DFT results

Crystal & Symmetry & Functional & ωp,intra [eV] \\
\hline
In₂MgTe & P4/mmm & r2SCAN+rVV10, from the optical spectrum & 5.54 \\
Al₃Pt₂Si & Pn-3m & r2SCAN, from the optical spectrum & 6.23 \\
MoNbIn₃S₄ & P3m1 & r2SCAN, from the optical spectrum & 4.90 \\
Al₂Cd₃Ag₁₂Mg₃ & R32 & r2SCAN, from the optical spectrum & 4.26 \\